Zn5Se3STe (Cm), +1% biaxial strain in the (001) plane
functional: CHGNet 0.3.0 (machine-learned potential)
strain energy E_s: 0.645 meV atom⁻¹
direction-averaged in-plane stress σ_ip (positive for tension): 0.436 GPa

ZrP2O6F2 (P-3m1), +3% biaxial (0001) strain at constant perpendicular cell length
functional: rVV10
remark: without LO-TO splitting
highest-frequency Γ mode without LO–TO splitting: 1054 cm^-1

ordered InAs0.75Sb0.25 (R3m), ε_biax = -1.5% in the (0001) plane
functional: r²SCAN
atomic volume: 29.5 Å³/atom

PdAg7 (Fm-3m), on the lattice of PdZn7
functional: r²SCAN
⟨d_NN⟩: 2.699 Å
⟨d⟩ from the Ag site to its 12 NNs: 2.699 Å

ordered Sc0.75Ga0.25N (Pmmm), +2.4% biaxial (010) strain at constant perpendicular cell length
functional: PBEsol0
calculated band gap: 2.20 eV

Zr3Se5Te (P3m1)
functional: HSE06+D3(BJ)
remark: doubtful: it includes the strain energy of another functional's geometry
formation enthalpy: -1.45 eV/atom

BeSiBiSb (Cc)
functional: LDA
remark: doubtful
electron band mass: 0.16 m_0

ordered CdSiP1.5Sb0.5 (C2), lattice parameters set to Cd2Si2P3As values
functional: r²SCAN
lowest optical phonon frequency at Γ (imaginary shown as negative): 51.15 cm^-1